{"formula": "FeCoAlSi", "sg": "F-43m, no. 216", "xc": "DFT (r2SCAN)", "volume per atom [Å3/atom]": 10.7}
{"formula": "Ac2HfTe5", "sg": "Pnma", "xc": "DFT (r2SCAN)", "volume per atom [Å3/atom]": 32.8}
{"formula": "Rb2MgSiTe4", "sg": "I-42m, no. 121", "xc": "DFT (r2SCAN)", "volume per atom [Å3/atom]": 35.5}
{"formula": "Hf3Mo2C4", "sg": "C2/m, no. 12", "xc": "DFT (PBEsol)", "volume per atom [Å3/atom]": 12.5}